With r2SCAN-D4//ωB97X-D3(BJ), we obtain for the gas-phase proton-transfer reaction WCl6 + N2H4 → W(NH2NH)Cl5 + HCl (remark: the same calculation in ωB97M-V missed its lab check on transition metals' reaction enthalpies) an enthalpy of reaction at 298 K of -43.1 kJ mol⁻¹.

With ωB97M-V//PBE0-D3(BJ), we obtain for the gas-phase reaction cyclo[C(CH3)(SiCl3)CHCHCHCH] → MeCp + SiCl3 (remark: not checked against measurements) a reaction enthalpy at 298 K of 301.7 kJ mol⁻¹.